Calculated properties

crystal & symmetry & theory & result & experiment \\
\hline
WMoCO & No. 156 & DFT (PBE) & elastic constant C13 169.4 GPa; elastic constant C33 579.8 GPa; elastic constant C44 38.75 GPa; Poisson's ratio (Hill average) 0.360; longitudinal speed of sound in a polycrystal 5.779 km/s; transverse speed of sound in a polycrystal 2.705 km/s & - \\
YScN2 & P4/mmm & rSCAN & elastic constant C13 97.68 GPa; elastic constant C33 377.4 GPa; elastic constant C44 151.1 GPa; Poisson's ratio (Hill average) 0.194; longitudinal speed of sound in a polycrystal 8.639 km/s; transverse speed of sound in a polycrystal 5.326 km/s & - \\
CoPdOSe & No. 160 & DFT (PBEsol) & elastic constant C13 126.8 GPa; elastic constant C33 392.6 GPa; elastic constant C44 25.60 GPa; Poisson's ratio (Hill average) 0.388; longitudinal speed of sound in a polycrystal 4.909 km/s; transverse speed of sound in a polycrystal 2.100 km/s & - \\
ordered Sc₀.₆In₀.₄N & No. 166 & DFT (PBE) & elastic constant C13 88.64 GPa; elastic constant C33 354.5 GPa; elastic constant C44 84.90 GPa; Poisson's ratio (Hill average) 0.253; longitudinal speed of sound in a polycrystal 7.414 km/s; transverse speed of sound in a polycrystal 4.264 km/s & - \\
Zn₃BeS₃Se & No. 156 & DFT (PBEsol) & elastic constant C13 44.90 GPa; elastic constant C33 161.6 GPa; elastic constant C44 30.89 GPa & - \\
Al6P5N & P31m & DFT (PBE) & elastic constant C13 42.98 GPa; elastic constant C33 188.9 GPa; elastic constant C44 41.32 GPa; Poisson's ratio (Hill average) 0.264; Vickers hardness (empirical estimate) 7.596 GPa; longitudinal speed of sound in a polycrystal 8.056 km/s & - \\
ordered CuIn₀.₅Al₀.₅Te₂ & No. 82 & PBE+D3 & elastic constant C13 43.70 GPa; elastic constant C33 71.33 GPa; elastic constant C44 24.31 GPa; Poisson's ratio (Hill average) 0.330; longitudinal speed of sound in a polycrystal 3.799 km/s; transverse speed of sound in a polycrystal 1.913 km/s & - \\
Al₂Th & No. 191 & LDA+SOC & elastic constant C13 69.10 GPa; elastic constant C33 107.1 GPa; elastic constant C44 84.57 GPa; Poisson's ratio (Hill average) 0.225; longitudinal speed of sound in a polycrystal 5.040 km/s; transverse speed of sound in a polycrystal 3.002 km/s & - \\
FeMnSr₂O₆ & No. 123 & DFT (PBEsol) & elastic constant C13 104.2 GPa; elastic constant C33 293.2 GPa; elastic constant C44 112.7 GPa; largest spin moment on one atom 2.791 μB; Poisson's ratio (Hill average) 0.238; longitudinal speed of sound in a polycrystal 7.314 km/s & - \\
LuLaO₃ & No. 156 & DFT (PBEsol) & elastic constant C13 90.49 GPa; elastic constant C33 156.2 GPa; elastic constant C44 71.00 GPa; Poisson's ratio (Hill average) 0.390; longitudinal speed of sound in a polycrystal 4.609 km/s; transverse speed of sound in a polycrystal 1.957 km/s & - \\
TiSiO₄ & No. 82 & DFT (PBE) & elastic constant C13 93.46 GPa; elastic constant C33 128.2 GPa; elastic constant C44 33.74 GPa; Poisson's ratio (Hill average) 0.386; longitudinal speed of sound in a polycrystal 8.659 km/s; transverse speed of sound in a polycrystal 3.727 km/s & - \\
ordered Sc₀.₅In₀.₅N & No. 166 & DFT (r2SCAN) & elastic constant C13 98.46 GPa; elastic constant C33 379.2 GPa; elastic constant C44 91.85 GPa & - \\
HfGeSi4N8 & R3m & GFN1-xTB (tight binding) & elastic constant C13 115.4 GPa; elastic constant C33 373.9 GPa; elastic constant C44 132.1 GPa & - \\
ZrGeN2 & P4/mmm & DFT (PBEsol) & elastic constant C13 109.4 GPa; elastic constant C33 357.0 GPa; elastic constant C44 48.93 GPa; Poisson's ratio (Hill average) 0.316; longitudinal speed of sound in a polycrystal 6.717 km/s; transverse speed of sound in a polycrystal 3.482 km/s & - \\
HgAu & No. 194 & DFT (PBE) & elastic constant C13 46.15 GPa; elastic constant C33 161.4 GPa; elastic constant C44 16.22 GPa; Drude plasma energy (mean over directions) 6.206 eV; Drude plasma energy (in the basal plane) 6.492 eV; Drude plasma energy (along c) 5.590 eV & - \\
Ti₂Si₃C₅ & No. 160 & DFT (PBE) & elastic constant C13 97.21 GPa; elastic constant C33 351.9 GPa; elastic constant C44 45.49 GPa; Poisson's ratio (Hill average) 0.301; longitudinal speed of sound in a polycrystal 9.307 km/s; transverse speed of sound in a polycrystal 4.963 km/s & - \\
Sc2GaAl3N6 & P3m1 & DFT (LDA) & elastic constant C13 99.70 GPa; elastic constant C33 557.8 GPa; elastic constant C44 145.6 GPa; Poisson's ratio (Hill average) 0.226; longitudinal speed of sound in a polycrystal 9.901 km/s; transverse speed of sound in a polycrystal 5.890 km/s & - \\
TaHfC₂ & No. 123 & DFT (r2SCAN) & elastic constant C13 127.8 GPa; elastic constant C33 641.6 GPa; elastic constant C44 201.2 GPa; Poisson's ratio (Hill average) 0.204; longitudinal speed of sound in a polycrystal 6.587 km/s; transverse speed of sound in a polycrystal 4.019 km/s & - \\
K3ClI2 & P-3m1 & DFT (PBEsol) & elastic constant C13 10.82 GPa; elastic constant C33 19.67 GPa; elastic constant C44 11.04 GPa; Poisson's ratio (Hill average) 0.279; longitudinal speed of sound in a polycrystal 2.817 km/s; transverse speed of sound in a polycrystal 1.559 km/s & - \\
CuGaS2 & P4/mmm & PBE+D3(BJ) & elastic constant C13 70.52 GPa; elastic constant C33 184.1 GPa; elastic constant C44 49.52 GPa; Poisson's ratio (Hill average) 0.290; longitudinal speed of sound in a polycrystal 5.684 km/s; transverse speed of sound in a polycrystal 3.091 km/s & - \\
ordered InGa₀.₅Al₀.₅O₃ & No. 187 & PBEsol+D3(BJ)-ATM & elastic constant C13 140.4 GPa; elastic constant C33 307.9 GPa; elastic constant C44 104.1 GPa; Poisson's ratio (Hill average) 0.314; longitudinal speed of sound in a polycrystal 7.006 km/s; transverse speed of sound in a polycrystal 3.650 km/s & - \\
CuAu-ordered InCuS₂ & - & DFT (r2SCAN) & elastic constant C13 62.41 GPa; elastic constant C33 94.47 GPa; elastic constant C44 36.73 GPa; Poisson's ratio (Hill average) 0.337; longitudinal speed of sound in a polycrystal 4.826 km/s; transverse speed of sound in a polycrystal 2.393 km/s & - \\
HfNbC2 & P4/mmm & DFT (PBEsol) & elastic constant C13 114.2 GPa; elastic constant C33 640.4 GPa; elastic constant C44 179.8 GPa; Poisson's ratio (Hill average) 0.209; longitudinal speed of sound in a polycrystal 7.302 km/s; transverse speed of sound in a polycrystal 4.431 km/s & - \\
AlInScN₃ & No. 156 & DFT (LDA) & elastic constant C13 109.8 GPa; elastic constant C33 459.1 GPa; elastic constant C44 119.2 GPa; Poisson's ratio (Hill average) 0.252; longitudinal speed of sound in a polycrystal 8.197 km/s; transverse speed of sound in a polycrystal 4.721 km/s & - \\
AlGaInP₃ & No. 156 & DFT (PBEsol) & elastic constant C13 41.96 GPa; elastic constant C33 153.8 GPa; elastic constant C44 36.32 GPa; Poisson's ratio (Hill average) 0.274; Vickers hardness (empirical estimate) 6.287 GPa; longitudinal speed of sound in a polycrystal 5.893 km/s & - \\
ordered AlSe₀.₅S₀.₅ & No. 160 & PBE+D3(BJ) & elastic constant C13 10.13 GPa; elastic constant C33 36.17 GPa; elastic constant C44 8.85 GPa; Poisson's ratio (Hill average) 0.250 & - \\
ordered AlTe₀.₅Se₀.₅ & No. 160 & rVV10 & elastic constant C13 11.26 GPa; elastic constant C33 35.14 GPa; elastic constant C44 8.59 GPa; Poisson's ratio (Hill average) 0.261 & - \\
Sc2O2Se & I-4m2 & DFT (PBE) & elastic constant C13 73.53 GPa; elastic constant C33 178.0 GPa; elastic constant C44 17.60 GPa; Poisson's ratio (Hill average) 0.380 & - \\
wurtzite InP & No. 186 & DFT (r2SCAN) & elastic constant C13 35.60 GPa; elastic constant C33 136.3 GPa; elastic constant C44 28.47 GPa; Poisson's ratio (Hill average) 0.284; Vickers hardness (empirical estimate) 5.171 GPa; longitudinal speed of sound in a polycrystal 4.912 km/s & InP (F-43m): microindentation hardness 4.1 GPa, longitudinal speed of sound 5.16 km/s; InP (zincblende, F-43m): Poisson's ratio 0.369 (single crystal, 300 K, stress and transverse strain within {111} plane, from measured elastic constants, ultrasonic wave velocities) \\
B₂NP & No. 156 & GFN1-xTB (tight binding) & elastic constant C13 80.04 GPa; elastic constant C33 621.3 GPa; elastic constant C44 149.1 GPa & - \\
wurtzite MgO & No. 186 & DFT (PBEsol) & elastic constant C13 99.88 GPa; elastic constant C33 105.0 GPa; elastic constant C44 61.56 GPa; Poisson's ratio (Hill average) 0.339; longitudinal speed of sound in a polycrystal 7.715 km/s; transverse speed of sound in a polycrystal 3.811 km/s & MgO (Fm-3m): Poisson's ratio 0.18 (298 K); MgO (periclase, Fm-3m): longitudinal speed of sound 9.68 km/s; MgO (rock salt, Fm-3m): transverse speed of sound 6.049 km/s (300 K, Hill average of single-crystal elastic constants, ultrasonic pulse) \\
body-centered tetragonal In & - & PBE+D3(BJ) & elastic constant C13 39.46 GPa; elastic constant C33 46.18 GPa; elastic constant C44 12.89 GPa; Poisson's ratio (Hill average) 0.448; longitudinal speed of sound in a polycrystal 2.553 km/s; transverse speed of sound in a polycrystal 0.781 km/s & C13 41.51 GPa (bct, single crystal, 300 K), C33 45.15 GPa (bct, single crystal, 300 K), C44 6.55 GPa (single crystal, 293 K), Poisson's ratio 0.455 (A6 (tetragonal)), longitudinal speed of sound 2.56 km/s (polycrystal, 293 K), transverse speed of sound 710 m/s (A6 (tetragonal)) \\